First-principles data

orthorhombic ordered Mg0.5Zn0.5O (space group Pmc21, No. 26), point defect Y_Mg, atomically ordered alloy by DFT-r2SCAN -> distance from the Y atom to its nearest neighbour, O (charge +1) 2.14 Å, displacement of the Y atom from the lattice site (charge +1) 0.09 Å